We ran r2SCAN meta-GGA on RbAlAsH in R3m, rhombohedral (remark: doubtful) and found that its directionally averaged hole effective mass (harmonic mean) is 0.489 m_e. We ran r2SCAN meta-GGA on SrPb2 in P-3m1 and found that its computed band gap is 0.00 eV.